Crystal & Symmetry & Case & Theory & Computed band gap [eV] \\
\hline
ScSbSe$_3$ & P2$_1$/m & +1.6% biaxial strain parallel to (001) & vdW-DF3-opt2 & 0.67 \\
Zr$_6$C$_2$O & P4$_2$/mnm & with the lattice vectors of Ti$_6$C$_2$O & r²SCAN+rVV10 & 0.00 \\
Cd3Hg2SSe4 & R3m & -1% uniaxial strain along [0001] & HSE & 0.60 \\
MnPtFe$_6$ & P$\bar{6}$m2 & - & HSEsol & 0.00 \\
MgZrZn & P4/nmm & with the lattice vectors of MgZrAg & HISS & 0.00 \\
TaCoTe2 & P21/c & at 1.5 GPa & rev-vdW-DF2 & 0.00 \\
Hg$_4$CdSe$_2$Te$_3$ & R3m & - & GAM & 0.00 \\
Pb2CrWO6 & Fm-3m & +0.8% uniaxial strain along [110] & GGA-PBEsol & 0.00 \\